First-principles data

Crystal & Symmetry & Method & Lowest q = 0 optical phonon frequency ν_opt (minus sign if imaginary) [cm⁻¹] \\
\hline
WSiC₂ & P6₃mc & SevenNet-l3i5 (machine-learned potential) & 46.00 \\